Simulation summary

When cadmium hafnium arsenide (CdHfAs2) (space group R-3m) (same cell size and shape as MgHfAs2) is calculated with DFT (r2SCAN), the lowest optical-branch frequency at the BZ center (negative for an imaginary mode) is 74.68 cm⁻¹.
We ran DFT (PBEsol) on the Ru-Pt compound Ru2Pt (space group I4/mmm) and found that its E_form is -0.01 eV per atom.
We ran optB88-vdW on ordered Al1.5In0.5S2Se (space group Cm) and found that its mixing energy relative to In2S2Se and Al2S2Se in the I41md structure is -1.737 meV per atom.
We ran DFT (r2SCAN) on AlBN2 (space group P3m1) (at 6 GPa) and found that its V/N is 8.0 Å^3/atom.
We ran DFT (PBEsol) on calcium beryllium fluoride (CaBeF4) (space group I41/a) (+1.8% shear deformation between [110] and [001]) and found that its lowest optical-branch frequency at the BZ center (negative for an imaginary mode) is 140.0 cm⁻¹, its average high-frequency dielectric constant is 2.254 and its orientationally averaged refractive index in the long-wavelength limit is 1.502. Experiment gives unstrained CaBeF4 (I41/amd) a refractive index of 1.393 (at 589 nm, greatest principal value).
We ran hybrid DFT (HSE06) on lanthanum lutetium aluminum oxide (La2LuAlO6) (space group R-3) and found that its calculated Eg^dir is 6.223 eV.
We ran DFT (PBEsol) on V10CoNi (space group C2/m) and found that its V/N is 12.4 Å^3/atom.
We ran hybrid DFT (HSE06) on NaKAsH (space group P3m1) and found that its V/N is 24.9 Å^3/atom.
We ran DFT (PBEsol) on GaAlCuS3Br (space group Cm) (remark: doubtful) and found that its ε(0) is 8.4.
We ran hybrid DFT (HSE06) on SnCaSr2Te2Se2 (space group P2/m) (+2.4% shear deformation between [001] and [010]) and found that its calculated energy gap is 2.29 eV.
We ran hybrid DFT (HSE06) on sodium silver chloride (NaAg2Cl3) (space group I4/mmm) and found that its V/N is 22.2 Å^3/atom.
We ran hybrid DFT (HSE06) on the Nb-Zn compound Nb3Zn (space group Pm-3m) and found that its electronic density of states near the Fermi level (within about 0.2 eV) is 1.123 states/eV per atom.
We ran HSE06+D3(BJ) on Mo2O2Br7Cl (space group P1) and found that its isotropic shear modulus μ (Hill approximation) is 10.07 GPa, its modulus of elasticity (Hill average) is 24.65 GPa, its highest Γ-point phonon frequency of the simulation cell is 1024 cm⁻¹, its mixing energy relative to MoOCl4 and MoOBr4 in the I4 structure is 1.749 meV per atom and its Poisson's ratio (Hill) is 0.224.
We ran MACE-MPA-0 (machine-learned potential) on the Fe-Ni compound FeNi5 (space group P-62m) (remark: without LO-TO splitting) and found that its maximum zone-center phonon frequency (no LO-TO splitting) is 274 cm⁻¹.
When the Y-Cu-Al compound YCu4Al2 (space group I4/mmm) is calculated with hybrid DFT (HSE06), the electronic density of states near the Fermi level (within about 0.2 eV) is 0.277 states/eV per atom.
When BiSb3S4Br4 (space group P1) is calculated with HSE06+D3(BJ) (remark: doubtful), the reciprocal of the direction-averaged inverse hole effective mass is 0.874 m_0.
We ran hybrid DFT (HSE06) on ordered Hg0.5Zn0.5Se0.5Te0.5 (space group R3m) and found that its electron band mass is 0.05 m_0.
We ran DFT (r2SCAN) on CaTlAlS4 (space group Cmcm) and found that its calculated energy gap is 0.99 eV.
We ran DFT (PBEsol) on CaHgC4N4S4 (space group I-4) and found that its electron band mass is 1.66 m_0.
We ran DFT (PBEsol) on NaO3At (space group R3c) and found that its reciprocal of the direction-averaged inverse hole effective mass is 0.146 m_0, its isotropic shear modulus μ (Hill approximation) is 31.08 GPa, its modulus of elasticity (Hill average) is 78.76 GPa, its elastic stiffness c11 is 111.5 GPa, its elastic stiffness c12 is 38.78 GPa and its elastic stiffness c13 is 35.87 GPa.
When cesium tin antimonide (Cs2SnSb2) (space group Ibam) is calculated with mBEEF, the V/N is 49.1 Å^3/atom.
When WCu4 (space group I4/mmm) is calculated with DFT (PBEsol) (remark: without LO-TO splitting), the maximum zone-center phonon frequency (no LO-TO splitting) is 251 cm⁻¹.
When the Mg-Sc-Hf-Ti compound Mg3Sc6Hf2Ti (space group Cmmm) is calculated with DFT (r2SCAN), the Ti–neighbour distance averaged over the 12 closest atoms is 3.141 Å.
When AlTlPAs (space group R3m) is calculated with SG4 (remark: without LO-TO splitting), the maximum zone-center phonon frequency (no LO-TO splitting) is 412 cm⁻¹.